Computed values

As measured, Co (Im-3m) has a = 2.827 Å (bcc). As measured, Co (α, hexagonal, P63/mmc) has a density of 8.9 g/cm³. We ran DFT-PBEsol on Co (space group Im-3m) and found that its ρ is 9.291 g/cm^3, its average distance from each atom to its closest neighbor is 2.392 angstrom, its unit-cell parameter a is 2.762 angstrom and its average distance from the Co site to its 8 nearest neighbors is 2.392 angstrom.
When WMoS4 (space group P-6m2) (+1% biaxial strain in the (0001) plane) is calculated with DFT (LDA) (remark: doubtful: it includes the strain energy of another functional's geometry), the strain energy per atom is 8.415 meV/atom.